Computed values

r2SCAN+rVV10 run on shorted MIM capacitor with a wurtzite Al0.67Sc0.33N(0001) dielectric and Pt(111) electrodes, 8 cation planes thick, ordered alloy with zigzag chains of the rarer cation, fcc Pt strained to fit the film, abrupt single-domain model, with 2/3 N added for each outermost cation at its top interface, polarized toward the top interface, planes counted from the interface that the polarization points away from (remark: not checked against measurements) finished: mean Bader charge per cation in cation plane 1 = 2.23 e, mean Bader charge per cation in cation plane 2 = 2.23 e, mean Bader charge per cation in cation plane 3 = 2.22 e, mean Bader charge per cation in cation plane 4 = 2.23 e, mean Bader charge per cation in cation plane 5 = 2.23 e, mean Bader charge per cation in cation plane 6 = 2.23 e
r2SCAN+rVV10 run on CoSi2(001)/Pca2_1-Hf0.5Zr0.5O2(001)/CoSi2(001) junction in short circuit with Co termination of both electrodes, 8 cation planes thick, ordered alloy, fluorite-type CoSi2 strained to fit the film, abrupt single-domain model, polarization counted from cubic fluorite, polarized from bottom to top, with one O vacancy in the outermost layer at the bottom interface, one per 53 Å², neutral cell, planes counted from the interface that the polarization points away from (remark: not checked against measurements; the electrode is strained by up to 5.1%) finished: mean Bader charge per cation in cation plane 1 = 2.53 e, mean Bader charge per cation in cation plane 2 = 2.66 e, mean Bader charge per cation in cation plane 3 = 2.67 e, mean Bader charge per cation in cation plane 4 = 2.67 e, mean Bader charge per cation in cation plane 5 = 2.67 e, mean Bader charge per cation in cation plane 6 = 2.67 e
r2SCAN+rVV10 run on a shorted capacitor of polar (Pca21) Hf0.5Zr0.5O2 (111) between Ru(0001) electrodes, 6 cation planes thick, ordered alloy, hcp Ru strained to fit the film, abrupt single-domain model, polarization counted from cubic fluorite, polarized from bottom to top, with one O vacancy just above cation plane 4 from the bottom (by its place in the cubic fluorite), on a site that is fourfold in the bulk, one per 45 Å², neutral cell, planes counted from the interface that the polarization points away from (remark: not checked against measurements) finished: mean Bader charge per cation in cation plane 1 = 2.57 e, mean Bader charge per cation in cation plane 2 = 2.67 e, mean Bader charge per cation in cation plane 3 = 2.67 e, mean Bader charge per cation in cation plane 4 = 2.46 e, mean Bader charge per cation in cation plane 5 = 2.61 e, mean Bader charge per cation in cation plane 6 = 2.51 e
r2SCAN+rVV10 run on shorted metal-ferroelectric-metal structure of Pca2_1 Hf0.5Zr0.5O2(001) with W(110) as top and bottom electrodes, 8 cation planes thick, ordered alloy, bcc W strained to fit the film, abrupt single-domain model, polarization counted from cubic fluorite, with 1/2 F added for each outermost cation at its top interface, polarized away from the top interface, planes counted from the interface that the polarization points away from (remark: not checked against measurements) finished: mean Bader charge per cation in cation plane 1 = 2.58 e, mean Bader charge per cation in cation plane 2 = 2.67 e, mean Bader charge per cation in cation plane 3 = 2.67 e, mean Bader charge per cation in cation plane 4 = 2.67 e, mean Bader charge per cation in cation plane 5 = 2.67 e, mean Bader charge per cation in cation plane 6 = 2.67 e
r2SCAN+rVV10 run on tetragonal-phase (P4mm) BaTiO3(001) with RuO2-terminated SrRuO3(001) top and bottom contacts shorted together, 21 cation planes thick, ending in BaO, cubic perovskite SrRuO3 strained to fit the film, abrupt single-domain model, planes counted from the interface that the polarization points away from (remark: not checked against measurements) finished: mean Bader charge per cation in cation plane 1 = 1.57 e, mean Bader charge per cation in cation plane 2 = 2.29 e, mean Bader charge per cation in cation plane 3 = 1.56 e, mean Bader charge per cation in cation plane 4 = 2.30 e, mean Bader charge per cation in cation plane 5 = 1.56 e, mean Bader charge per cation in cation plane 6 = 2.30 e
r2SCAN+rVV10 run on RuAl/Hf0.5Zr0.5O2/RuAl capacitor (polar Pca2_1 (001) film, (110) electrodes, short-circuited), 8 cation planes thick, ordered alloy, CsCl-type RuAl strained to fit the film, abrupt single-domain model, polarization counted from cubic fluorite, polarized from bottom to top, with one O vacancy in the outermost layer at the bottom interface, one per 79 Å², neutral cell, planes counted from the interface that the polarization points away from (remark: not checked against measurements) finished: mean Bader charge per cation in cation plane 1 = 2.45 e, mean Bader charge per cation in cation plane 2 = 2.67 e, mean Bader charge per cation in cation plane 3 = 2.67 e, mean Bader charge per cation in cation plane 4 = 2.67 e, mean Bader charge per cation in cation plane 5 = 2.67 e, mean Bader charge per cation in cation plane 6 = 2.67 e
r2SCAN+rVV10 run on a shorted capacitor of polar (Pca21) Hf0.5Zr0.5O2 (001) on Ti-ended TiN(111) and under W(110), 8 cation planes thick, ordered alloy, rock-salt TiN and bcc W strained to fit the film, abrupt single-domain model, polarization counted from cubic fluorite, polarized away from the top interface, planes counted from the interface that the polarization points away from (remark: not checked against measurements; the film became distorted at an interface) finished: mean Bader charge per cation in cation plane 1 = 2.41 e, mean Bader charge per cation in cation plane 2 = 2.67 e, mean Bader charge per cation in cation plane 3 = 2.67 e, mean Bader charge per cation in cation plane 4 = 2.67 e, mean Bader charge per cation in cation plane 5 = 2.67 e, mean Bader charge per cation in cation plane 6 = 2.64 e
r2SCAN+rVV10 run on short-circuited CoAl(110)/wurtzite GaN(0001)/CoAl(110) capacitor, CsCl-structure CoAl strained onto a film of 8 cation planes, atomically abrupt contacts, single-domain state, plane numbering follows the polarization direction (remark: not checked against measurements) finished: mean Bader charge per cation in cation plane 1 = 1.58 e, mean Bader charge per cation in cation plane 2 = 1.62 e, mean Bader charge per cation in cation plane 3 = 1.62 e, mean Bader charge per cation in cation plane 4 = 1.62 e, mean Bader charge per cation in cation plane 5 = 1.62 e, mean Bader charge per cation in cation plane 6 = 1.62 e
r2SCAN+rVV10 run on ferroelectric o-phase (Pca21) Hf0.5Zr0.5O2 (001) layer between two grounded Ti-terminated TiN (111) contacts, 8 cation planes thick, ordered alloy, rock-salt TiN strained to fit the film, abrupt single-domain model, polarization counted from cubic fluorite, polarized from bottom to top, with one O vacancy between cation planes 6 and 7 from the bottom, on a site that is threefold in the bulk, one per 79 Å², neutral cell, planes counted from the interface that the polarization points away from (remark: not checked against measurements; the film became distorted at an interface) finished: mean Bader charge per cation in cation plane 1 = 2.19 e, mean Bader charge per cation in cation plane 2 = 2.67 e, mean Bader charge per cation in cation plane 3 = 2.67 e, mean Bader charge per cation in cation plane 4 = 2.67 e, mean Bader charge per cation in cation plane 5 = 2.67 e, mean Bader charge per cation in cation plane 6 = 2.54 e
r2SCAN+rVV10 run on short-circuited Pt(001)/PbTiO3(001)/Pt(001) capacitor with a tetragonal P4mm film, 17 cation planes thick, ending in TiO2, fcc Pt strained to fit the film, abrupt single-domain model, with Sn in place of all the outermost cations at its top interface, polarized toward the top interface, planes counted from the interface that the polarization points away from (remark: not checked against measurements) finished: mean Bader charge per cation in cation plane 1 = 2.23 e, mean Bader charge per cation in cation plane 2 = 1.43 e, mean Bader charge per cation in cation plane 3 = 2.27 e, mean Bader charge per cation in cation plane 4 = 1.42 e, mean Bader charge per cation in cation plane 5 = 2.28 e, mean Bader charge per cation in cation plane 6 = 1.42 e
r2SCAN+rVV10 run on shorted MIM capacitor with a wurtzite Al0.67Sc0.33N(0001) dielectric and Al(111) electrodes, 8 cation planes thick, ordered alloy with zigzag chains of the rarer cation, fcc Al strained to fit the film, abrupt single-domain model, with 1/3 N removed for each outermost cation at its top interface, polarized toward the top interface, planes counted from the interface that the polarization points away from (remark: not checked against measurements; an electrode reconstructed) finished: mean Bader charge per cation in cation plane 1 = 2.22 e, mean Bader charge per cation in cation plane 2 = 2.23 e, mean Bader charge per cation in cation plane 3 = 2.22 e, mean Bader charge per cation in cation plane 4 = 2.23 e, mean Bader charge per cation in cation plane 5 = 2.23 e, mean Bader charge per cation in cation plane 6 = 2.22 e
r2SCAN+rVV10 run on shorted MIM capacitor with a wurtzite AlN(0001) dielectric and W(110) electrodes, 10 cation planes thick, bcc W strained to fit the film, abrupt single-domain model, planes counted from the interface that the polarization points away from (remark: not checked against measurements) finished: mean Bader charge per cation in cation plane 1 = 2.39 e, mean Bader charge per cation in cation plane 2 = 2.40 e, mean Bader charge per cation in cation plane 3 = 2.40 e, mean Bader charge per cation in cation plane 4 = 2.40 e, mean Bader charge per cation in cation plane 5 = 2.40 e, mean Bader charge per cation in cation plane 6 = 2.40 e